At the r2SCAN+rVV10 level, AuBrF2 (Pnna) shows a field gradient Vzz (Br) of -62.1 ×10²¹ V/m², a field gradient's asymmetry (Br) of 0.39, a quadrupole coupling size (Br) of 464 MHz, a highest NQR line (Br) of 238 MHz, a field gradient Vzz (F) of 23.2 ×10²¹ V/m² and a field gradient's asymmetry (F) of 0.07.